DFT (PBEsol) predicts that the step along [011] on the Al-terminated (100) surface of cubic ruthenium monoaluminide (RuAl) (Pm$\bar{3}$m, #221) (unreconstructed, one layer high, from the vicinal (5 -1 1) surface with terraces 10.5 Å wide, second lowest-energy edge termination in PBEsol at midway chemical potentials, whose least coordinated atom is Al with 4 neighbours, with 1 more Al atom per period than the crystal and its terraces would have) (remark: such dipoles came out smaller than the few measured ones) has an electric dipole moment of one repeat length of step (positive for work function change ΔΦ < 0) of -0.629 D.
DFT (PBEsol) predicts that the A-B-A-B sequence of close-packed steps on the (0001)-oriented surface of hexagonal elemental ruthenium (Ru) (P6$_3$/mmc, #194) (non-reconstructed (01$\bar{1}$4) vicinal with single-height steps separating terraces of width 4.7 Å, per-step average over the alternating pair) (remark: such dipoles came out smaller than the few measured ones) has an electric dipole moment of one repeat length of step (positive for work function change ΔΦ < 0) of 0.187 D.